When orthorhombic GaAlSe3 (Cmc21) is calculated with rev-vdW-DF2, the calculated band gap is 0.70 eV. We ran DFT-r2SCAN on monoclinic MgCu2SiSSe3 (Cm) ((001) plane strained biaxially by -1.6%) and found that its volume is 20.8 Å³ per atom. We ran DFT-PBEsol on KNiCl3 (Pm-3m) (remark: not the ground state; doubtful) and found that its Poisson's ratio (Hill average) is 0.279, its longitudinal speed of sound in a polycrystal is 5.172 km/s, its transverse speed of sound in a polycrystal is 2.861 km/s and its elastic Debye temperature is 348.0 K. When TiMn2Fe5 (I4/mmm) is calculated with DFT-r2SCAN (remark: doubtful), the net magnetic moment is 2.37 μB per atom. We ran GW (G₀W₀@HSE06) on orthorhombic CsYHgSe3 (Cmcm) ([010] axis strained by +1.5%, remaining dimensions unchanged) and found that its calculated smallest direct gap is 2.766 eV. As measured, unstrained CsYHgSe3 (orthorhombic, Cmcm) has a band gap of 2.54 eV (single crystal, (001) face, measured on (001) crystal face). When rhombohedral RbYbSe2 (R-3m) is calculated with SevenNet-0 (machine-learned potential) (remark: doubtful: it relaxed to a cell whose proportions differ from the given one's by over 8%), the volume is 32.9 Å³ per atom. We ran DFT-PBEsol on tetragonal MnRu2In3 (P4/mmm) (constrained to the MnCo2In3 lattice) and found that its net magnetic moment is 0.47 μB per atom. When hexagonal La3IrNi2Pb3 (P-62m) ((0001) plane strained biaxially by -1.5%) is calculated with PBEsol+DMFT, the calculated band gap is 0.00 eV. We ran SevenNet-0 (machine-learned potential) on trigonal MgBeMn4Se6 (P3m1) (remark: without LO-TO splitting) and found that its highest zone-center phonon frequency is 473 cm⁻¹. We ran WC on tetragonal LiZrPt2 (P4/mmm) (constrained to the LiNbPt2 lattice) (remark: doubtful) and found that its mean Fermi velocity is 5.855 10⁵ m/s. We ran DFT-r2SCAN on monoclinic C4H7BrAtNS2 (Cc) and found that its mean electron effective mass is 3.88 electron masses. We ran DFT-PBEsol on orthorhombic MnAg2 (Pnma) and found that its density is 9.480 g/cm³, its mean distance to the nearest neighbour is 2.755 Å, its lattice constant a is 5.669 Å, its lattice constant b is 3.913 Å, its lattice constant c is 8.550 Å and its mean distance from the Ag site to its 12 nearest neighbours is 2.823 Å.